Fm-3m Na2Se(110) on I-42d CuInS2(110) / r2SCAN+rVV10 / work of interfacial separation: 0.583 J/m^2 / shortest interfacial contact distance: 2.47 Å / interface dipole: -1.31 eV